Calculations on an O atom (neighbours Ga at 1.83 Å (which has 4 O), In at 2.11 Å (5 O), Zn at 2.18 Å (4 O), In at 2.33 Å (6 O); 1.65 Å from the defect) at an O vacancy (charge +2; the missing O was bonded to 1 In, 2 Ga and 1 Zn; nearest metals Zn at 2.2 Å, Ga at 2.3 Å, Ga at 2.4 Å, In at 2.5 Å and Zn at 3.4 Å) in non-crystalline In–Ga–Zn oxide with [In]:[Ga]:[Zn] = 3:1:2 with r2SCAN with half a core hole (remark: such values missed their lab check; a learned potential made the glass) yield a shift of the onset of the O K-edge absorption (relative to the same atom without the defect) of 0.40 eV and a shift of the centroid of the O K-edge absorption (relative to the same atom without the defect) of -0.17 eV.